Hf₂TaMn₃ [P3̄m1] by DFT-PBEsol => computed band-gap energy 0.00 eV
Li₃P [P6₃/mmc] by HSE06+D3 => computed band-gap energy 1.12 eV
MgZn₂BeO₄ [Pmn2₁] by DFT-HSE06 => computed band-gap energy 4.11 eV
PrSbTe [P4/nmm] by DFT-r2SCAN (remark: 4f levels left out) => computed band-gap energy 0.00 eV
CsPN₂ [C2/c] by DFT-HSE06 => computed band-gap energy 4.79 eV
Ca₃AlN₃ [P2₁/c] by DD-RSH-CAM => computed band-gap energy 4.04 eV
Rb₂NaTmCl₆ [Fm3̄m] by DFT-HSE06 (remark: 4f levels left out) => computed band-gap energy 6.56 eV
Cu₂BeGeTe₄ [I4̄] by r²SCANh => computed band-gap energy 0.70 eV
Ag2CdSiTe2Se2 [C2] by G0W0 with spin-orbit coupling => computed band-gap energy 1.31 eV
TlAlSiO4 [Pnma] by DFT-HSE06 => computed band-gap energy 4.82 eV
AgZn2GaSe4 [I-42m] by DFT-HSE06 => computed band-gap energy 1.77 eV
ordered Mg₀.₈Zn₀.₂Se [Cmc2₁] by evGW0 => computed band-gap energy 4.38 eV
KPt₂Se₃ [R3̄m] by DFT-HSE06 => computed band-gap energy 1.62 eV
Si₃As₄ [P4̄3m] by G0W0 with spin-orbit coupling => computed band-gap energy 1.12 eV
YAgTe2 [P-421m] by DFT-HSE06 => computed band-gap energy 1.44 eV
AgCu₂SbS₄ [I4̄2m] by DFT-HSE06 => computed band-gap energy 0.70 eV
La₅Ni₆In₁₁ [Cmmm] by DFT-r2SCAN => computed band-gap energy 0.00 eV
SrAu₂GeSe₄ [I222] by DFT-HSE06 => computed band-gap energy 1.44 eV
KGaSb₄ [Pnma] by DFT-HSE06 => computed band-gap energy 0.76 eV
AgPS [Pnma] by DFT-HSE06 => computed band-gap energy 0.89 eV
Sr₃Nd₂Sn₄ [P2₁/c] by DFT-HSE06 (remark: 4f levels left out) => computed band-gap energy 0.44 eV
Sc2O2S [P63/mmc] by DD-r²SCANH => computed band-gap energy 3.58 eV
RuTeSe [P2₁3] by an optimally tuned hybrid with spin-orbit coupling => computed band-gap energy 0.65 eV
Co-åkermanite (Ca₂CoSi₂O₇) by r²SCAN+U => computed band-gap energy 3.67 eV
Cs₂LiTbCl₆ [Fm3̄m] by DFT-HSE06 (remark: 4f levels left out) => computed band-gap energy 6.39 eV
HgSc₂O₄ [Fd3̄m] by r²SCANh => computed band-gap energy 2.73 eV
CaRhSn₂ [Cmcm] by DFT-r2SCAN => computed band-gap energy 0.00 eV
FeZrSbO₆ [P312] by DFT-r2SCAN => computed band-gap energy 1.67 eV
K₂CdO₂ [Pbcn] by DD-r²SCANH with spin-orbit coupling => computed band-gap energy 4.06 eV
Nb₈Fe [R3̄] by r²SCAN+rVV10 => computed band-gap energy 0.00 eV
Zr₃TlO [Pm3̄m] by DFT-r2SCAN => computed band-gap energy 0.00 eV
B20 MnSi [P2₁3] by r²SCAN+rVV10 => computed band-gap energy 0.00 eV [observed: band gap = 0 eV (a metal, no gap)]